Calculated properties

With r²SCAN+U, we obtain for ordered Na0.5Li0.5FeSi2O6 (No. 5) a Fe 3d electron count per atom (filled states) of 5.6, a centroid of the occupied Fe 3d PDOS (E_VBM = 0) of -5.57 eV, a Si 3p electron count per atom (filled states) of 0.9, a centroid of the occupied Si 3p PDOS (E_VBM = 0) of -4.70 eV, an O 2p electron count per atom (filled states) of 5.2 and a centroid of the occupied O 2p PDOS (E_VBM = 0) of -2.87 eV.